DFT results

LiAgAl<sub>2</sub>S<sub>4</sub> (space group I-4)
functional: r²SCAN
volume per atom: 20.5 Å³/atom

Pb5CdS5Se (space group P3m1)
functional: GGA-PBEsol
volume per atom: 25.1 Å³/atom

NaPbIrH<sub>6</sub> (space group P3m1)
functional: r2SCAN+rVV10
volume per atom: 11.1 Å³/atom

AgAl2Te3I (space group Cm)
functional: MACE-MPA-0 (machine-learned potential)
volume per atom: 34.8 Å³/atom